First-principles data

1. ordered Zr0.5Ti0.5Se3 (Pm): r2SCAN-L (remark: doubtful: it includes the strain energy of another functional's geometry) energy of mixing from ZrSe3 and TiSe3 in the P21/m structure 10.98 meV/atom